First-principles data

We ran DFT-r2SCAN on C interstitial at the asymmetric Σ27 (1 4̄ 1)/(1̄1 4̄ 5) grain boundary in bcc Mo (θ = 35.4°) (rank 36 among 67 sites, lowest MLIP energy first, solute density 0.79 nm⁻²) and found that its d_min(C-Mo) is 1.99 angstrom, its net Bader charge of the C solute atom is -1.55 e and its Voronoi volume of the carbon solute atom is 9.6 Å3.